Computed values

With r²SCAN+rVV10, we obtain for an O atom (in C3H9O3Sn; bonded to C and Sn, and to Zn of the surface) of the adsorbed product of the step O-H* + Sn(OMe)4 → O-Sn(OMe)3* + MeOH on hydroxylated wurtzite ZnO(0001) surface with 5.6 OH per nm² in bridge sites (surface coverage 0.92 nm⁻²) (remark: the slab has an unscreened polarization field; the product may have lower forms) a length of the O–C bond of 1.41 Å, a length of the O–Sn bond of 2.08 Å, an oxygen–zinc bond distance to the surface of 2.01 Å and a Δz above the uppermost heavy atom of the adsorbate-free surface of 0.7 Å.